Calculated properties

compound & space group & case & method & remark & result \\
\hline
CrCo$_{4}$ & I4/m, No. 87 & (110) slab, 7.7 Å film & PBEsol & doubtful & density of states within about 0.2 eV of the Fermi level 1.684 states/eV per atom; spin polarisation near the Fermi level -31.58 %; largest spin moment on one atom 1.584 μB \\
Ta3Mo2Rh & Cmmm & - & PBEsol & - & density of states within about 0.2 eV of the Fermi level 0.449 states/eV per atom; shear modulus (Hill average) 108.7 GPa; Young's modulus (Hill average) 285.2 GPa; Poisson's ratio (Hill average) 0.312; longitudinal speed of sound in a polycrystal 5.249 km/s; transverse speed of sound in a polycrystal 2.744 km/s \\
NiCu$_{3}$ & I4/mmm, No. 139 & - & HSE06 & - & density of states within about 0.2 eV of the Fermi level 0.242 states/eV per atom \\
Mg$_{3}$Y$_{2}$Au$_{4}$ & P$\bar{3}$m1, No. 164 & (11$\bar{2}$0) slab, 9.5 Å film & MS0 & doubtful & density of states within about 0.2 eV of the Fermi level 0.568 states/eV per atom \\
Cu$_{8}$In & I4/mmm, No. 139 & (100) slab, 7.8 Å film & r²SCAN & doubtful & density of states within about 0.2 eV of the Fermi level 0.267 states/eV per atom \\
PtCu$_{2}$ & I4$_{1}$/amd, No. 141 & (001) slab, 5.6 Å film & r2SCAN+SOC & - & density of states within about 0.2 eV of the Fermi level 0.660 states/eV per atom \\
Mn$_{2}$ZnC & R3m, No. 160 & - & PBEsol & - & density of states within about 0.2 eV of the Fermi level 0.636 states/eV per atom; mean Fermi velocity 2.392 10⁵ m/s; spin polarisation near the Fermi level 8.32 %; shear modulus (Hill average) 87.79 GPa; Young's modulus (Hill average) 223.0 GPa; elastic constant C11 271.3 GPa \\
Mg$_{2}$Y$_{3}$Sc & - & film, in (101) orientation,, about 14 Å thick ({301} on the underlying tetragonal axes) & r²SCAN & - & density of states within about 0.2 eV of the Fermi level 1.458 states/eV per atom \\
La2ScAg & P4mm & - & HSE06 & - & density of states within about 0.2 eV of the Fermi level 1.064 states/eV per atom; mean Fermi velocity 3.522 10⁵ m/s \\
CrB-type tantalum monoboride & - & - & LDA & - & density of states within about 0.2 eV of the Fermi level 0.225 states/eV per atom \\
Ta$_{4}$Mo & R$\bar{3}$m, No. 166 & (10$\bar{1}$1) slab, 11.5 Å film & TM & - & density of states within about 0.2 eV of the Fermi level 1.030 states/eV per atom \\
VCr8 & I4/mmm & (100) surface, 8.5 Å film & rMS-RPBEl & - & density of states within about 0.2 eV of the Fermi level 0.996 states/eV per atom \\
CaHgSn & P6$_{3}$mc, No. 186 & (10$\bar{1}$0) slab, 12.5 Å film & LDA & - & density of states within about 0.2 eV of the Fermi level 0.409 states/eV per atom \\
Y$_{5}$RuCu$_{4}$ & P4/mmm, No. 123 & (110) slab, 9.6 Å film & HSE06 & - & density of states within about 0.2 eV of the Fermi level 0.642 states/eV per atom \\
MgYPd$_{4}$Sn$_{2}$ & R$\bar{3}$m, No. 166 & - & HISS & - & density of states within about 0.2 eV of the Fermi level 0.322 states/eV per atom \\
Cr4ZnC2P & P-6m2 & (11-20) surface, 5.7 Å film & PBEsol & - & density of states within about 0.2 eV of the Fermi level 0.872 states/eV per atom; spin polarisation near the Fermi level 2.63 %; largest spin moment on one atom 1.898 μB \\